Computed values

Compound; Symmetry; Case; Method; Remark; Result
V_O point defect at the 180° DW on (100) in o-ZrO2 (Pca2_1); -; with the tetragonal pattern kept and the polar layers in register, charge +2, defect at (0.25, 0.75, 0.25) of the non-polar parent's cell, 3-fold O site, one defect per 51 Å² of wall; r²SCAN on r²SCAN+rVV10 geometries; "not checked against measurements; the defect changes its form as the wall passes; uncorrected for its images' field, which can attract the wall"; absolute domain-to-domain energy difference of the defect 0.010 eV
amorphous HfO2 surface bearing 6.7 OH groups per nm²; -; "reaction O-[C3H9Si]* + Hf(NMe2)4 → O-Hf(NMe2)3* + [C3H9Si]NMe2 (Hf(NMe2)4 = tetrakis(dimethylamido)hafnium) at a full inhibitor layer of chlorotrimethylsilane (bound by SiMe3Cl + H* → SiC3H9* + HCl; 2.5 per nm²), less one molecule per cell,, 1.19 nm² cell"; ωB97M-V//r²SCAN+rVV10; "not checked against measurements; one patch of a glass that a learned potential made; other bonds change too"; "reaction energy to the adsorbed products, relative to the separated reactants -1.49 eV; E(separated products) − E(separated reactants) -0.65 eV"
[Ni(C2H4NO2)(OH)(H2O)3]⁰(aq); -; "octahedral, triplet, ligand bound by 1 amine N and 1 carboxyl O; ligand, in any protonation state: glycinate"; ωB97M-V/SMD//B3LYP-D4 with no outer waters; -; "IAO net charge q(Ni) 1.36 e; intrinsic atomic orbital charge on the glycinate ligand -0.75 e; average H2O ligand charge (IAO) 0.05 e; IAO charge on the hydroxide ligand -0.76 e; maximum hydrogen IAO charge 0.428 e; spin population ρ_s(Ni) 1.75"
loss of H⁺ from [Mn(OH)(H2O)5]²⁺ to form [Mn(OH)2(H2O)4]⁺ in aqueous solution; -; -; ωB97M-V/SMD//B3LYP-D4 with 12 explicit outer waters; "this method missed its lab check; the method's mean absolute error on like measurements is 1.6 log units; a structure keeps a stray imaginary mode"; "pKa value at 25 °C 2.8; standard Gibbs free energy of reaction at 25 °C 15.9 kJ mol⁻¹"
NiP; Pbca; r2SCAN structure, axes a < c < b; LAK; -; average carrier speed at the Fermi level 3.48 ×10⁵ m/s
gaseous ZrCl(NH2)2⁻; -; anion of: diamidochlorozirconium; ωB97M-V//ωB97X-D3(BJ); -; ground-state spin multiplicity (2S + 1) 1
an extra Ag atom in amorphous Ti35Al15N50; -; relaxed from the largest voids, mean over sites; RPBE on r²SCAN geometries; "not checked against measurements; a learned potential made the glass"; solution energy referenced to bulk Ag 1.88 eV
HI* + Br* → HBr* + I* on W(110); -; -; harmonic transition-state theory on optB88-vdW//rev-vdW-DF2; the same calculation in rev-vdW-DF2 missed its lab check on barriers; "log10 of the forward rate coefficient in s⁻¹ per surface site at 200 °C, for unit coverages of the reactants 10.6; log10 of the forward rate coefficient in s⁻¹ per surface site at 300 °C, for unit coverages of the reactants 10.9; log10 of the forward rate coefficient in s⁻¹ per surface site at 400 °C, for unit coverages of the reactants 11.1; log10 of the reverse rate coefficient in s⁻¹ per surface site at 300 °C, for unit coverages of the reacting species 11.0"
CuAl2; I4/mcm; Ti-F pair (Ti on Al's site and interstitial F), θ phase structure, 96-site supercell, 3.93 Å apart, sharing 1 host neighbour, F beside 2 Al; PBEsol on rescaled r²SCAN geometries; "not checked against measurements; the interaction reaches far, so further shells and periodic images may matter"; pair binding energy (positive when binding is favorable) 0.166 eV
silicon (111) surface, initially bare with a (2×2) adatom and rest-atom structure, with 3.9 × 10¹⁴ H atoms/cm² adsorbed; -; removal of one surface atom as SiH4(g), 1.53 nm² cell; HSE06//r²SCAN+rVV10; "not checked against measurements; an upper bound"; E_rem, lowest value among the sites found, any ligands sourced from the surface 4.57 eV
Ru substituting for one Si atom at a depth of 1.5 Å in Si-terminated IrSi(011); -; axes b < a < c; RPBE on rescaled rev-vdW-DF2 geometries; "the same calculation in rev-vdW-DF2 missed its lab check on pure metals; a whole plane shifted sideways, so it may depend on the slab's size; reference state: a whole plane shifted sideways, so it may depend on the slab's size"; energy of segregation from the corresponding site 4.5 Å deep to this site (negative if favorable) -0.35 eV
gas-phase reaction CHICO → CHCO + I; -; -; a collision-limit estimate on ωB97M-V//PBE0-D3(BJ) with Lindemann falloff; not checked against measurements; upper-limit log10 k (k in s⁻¹) at 300 °C with 100 Pa of N2 as bath gas -7.1
amorphous 4:1:1 indium-gallium-zinc oxide; -; "O atom (bonded to 2 In and 1 Ga; 3.80 Å from the defect) at interstitial H (charge +1; as a hydroxyl; nearest metals Ga at 2.4 Å, In at 2.7 Å, In at 2.7 Å, Ga at 2.9 Å and Ga at 3.1 Å)"; HSE06 on r²SCAN geometries; "such values missed their lab check; a learned potential made the glass"; nuclear quadrupole coupling constant C_Q of ¹⁷O 5.34 MHz
amorphous InGaZnO4 of low density (5.24 g/cm³); -; "In atom (with a share of the trapped electrons; neighbours O at 2.07, 2.12 and 2.23 Å; nearest metal Ga at 2.67 Å; 1.41 Å from the defect) at an O vacancy (charge 0; the missing O was bonded to 1 In, 1 Ga and 1 Zn; nearest metals In at 1.4 Å, Ga at 1.4 Å, Zn at 2.6 Å, Zn at 3.4 Å and Zn at 3.5 Å)"; r²SCAN ΔSCF; "not checked against measurements; a learned potential made the glass"; In 3d core-level binding energy shift relative to the In average in the defect-free film 0.06 eV
clean copper (111) surface; -; ordered monolayer of the phosphonic acid C12H27O3P (R-PO(OH)2 → RPO3* + H2, R = dodecyl), 3.64 molecules per nm², 1 per cell; rev-vdW-DF2; -; "number of tail bonds in the gauche conformation 0 per cell; ⟨N_bonds⟩ (molecule–surface) 5 per molecule; average O–Cu bond length (molecule–surface) 2.09 Å"
0.25 ML O(fcc)/Ir(111)-(2×2); -; N atom (bonded to H and 2 C, and to Ir of the surface) of intact adsorbed HNMe2, coverage 0.98 per nm²; r²SCAN ΔSCF on r²SCAN+rVV10 geometries; its lab check passed, but had no case like this; E_B(N 1s) (E_F = 0, calibrated to one experimental line) 399.81 eV
aqueous-phase reaction between H2O2 and Sn(OH)3(OGa(OH)2(H2O)) producing Ga(OH)2(OOH)(H2O) and Sn(OH)4; -; undissociated molecules at 1 mol/L in pure water, no explicit solvent; ωB97M-V/C-PCM//B3LYP-D4; checked against only a few measurements; change in Gibbs energy on reaction at 25 °C 14.3 kJ mol⁻¹
anatase TiO2; I4_1/amd; Va_O-Al_Ti pair, charge +2, spin 1/2, about C1 symmetry, nucleus: O with 3 Ti at 1.90 to 2.03 Å, 2.7 Å from the atom with the most spin; DD-PBE0 on HSE06 geometries; the defect's images may have set the spin's place; "¹⁷O isotropic hyperfine coupling constant -8.90 MHz; axial component of the ¹⁷O hyperfine tensor, (A∥ − A_iso)/2 -8.63 MHz; spin density integrated over the atom's Voronoi cell 0.051 electrons"
amorphous 1:1:4 indium-gallium-zinc oxide; -; "O atom (bonded to 2 In and 2 Zn; 3.27 Å from the defect) at an O vacancy (charge +2; the missing O was bonded to 2 In and 2 Zn; nearest metals Zn at 2.4 Å, In at 2.4 Å, In at 2.4 Å, Zn at 2.9 Å and Zn at 3.4 Å)"; LAK on r²SCAN geometries; "such values missed their lab check; a learned potential made the glass"; nuclear quadrupole coupling constant C_Q of ¹⁷O -2.89 MHz
amorphous indium-zinc oxide (2:1 In:Zn); -; "O atom (bonded to 4 In; 3.74 Å from the defect) at an O vacancy (charge 0; the missing O was bonded to 3 In; nearest metals In at 1.4 Å, In at 2.1 Å, In at 2.4 Å, In at 3.3 Å and In at 3.3 Å)"; r2SCAN meta-GGA; "such values missed their lab check; a learned potential made the glass"; "nuclear quadrupole coupling constant C_Q of ¹⁷O -2.00 MHz; electric field gradient asymmetry parameter 0.66"
pristine (010) facet of Pnma NiSi (smallest lattice constant b); -; "C atom (in C2H5Ga; bonded to 2 H, C and Ga) of reacted GaEt3 (split into C2H5Ga (on Ni) and 2 × C2H5 (on Si)), coverage 0.89 per nm²"; RPBE ΔSCF on r²SCAN+rVV10 geometries; "not checked against measurements; the thin slab distorts; the surface is metastable, as it has a lower form; other products may be lower"; core-level C 1s binding-energy shift (relative to C bonded to 2 H, C and Ga in gaseous GaEt3, after adding the adsorbate-free surface's work function) -0.81 eV
aqueous In(OH)2(H2O)-NHIn(OH)2(H2O) + H3PO4 reaction (In–N cleavage, InN cluster model); -; 3 further explicit waters, etchant at 1 mol/L, an alternative to the lowest path found, a path on which the metal first binds the new group; LC-ωPBE-D3(BJ)/SMD//B3LYP-D4; "this method missed its lab check; the metal has fewer neighbors than in many solids, so may react far more easily than its film; the metal may hold too few waters; ωB97M-V's barriers on metals are below measured ones; forms with a further bridge, which can be much lower, were left out"; free energy of activation ΔG_act (25 °C, max. rise from reactants or any prior minimum) 90.2 kJ mol⁻¹
hafnon (HfSiO4); -; H_i-Va_Hf pair, charge -3, C1 symmetry, local vibrational mode: the only one, mainly a stretch of O-H; r2SCAN meta-GGA; -; "fractional contribution of the defect's hydrogen atom to the kinetic energy of the mode 0.94; mode kinetic energy fraction on O at 0.97 Å from the defect's H 0.06; polar angle θ of the displacement relative to c (defect H) 86 degrees"
bare TiN(100) slab; -; "bis(ethylcyclopentadienyl)ruthenium adsorbed on a full inhibitor layer of CF3COOH (bound by CF3COOH → C2O2F3* + ½ H2; 5.6 per nm²), 1.78 nm² cell"; transition-state theory on rev-vdW-DF2//r²SCAN+rVV10; "not checked against measurements; with estimated vibrations"; "Arrhenius activation energy for molecular desorption (250 °C) 0.58 eV; log10 of the rate coefficient for molecular desorption in s⁻¹ at 150 °C 11.3; log10 of the rate coefficient for molecular desorption in s⁻¹ at 250 °C 12.6"